Computed values

NpTlCl5 (No. 15)
functional: r2SCAN+rVV10
formation energy per atom: -1.9 eV atom⁻¹

CuAsCl (R-3m)
functional: r2SCAN+rVV10
formation energy per atom: -0.5 eV atom⁻¹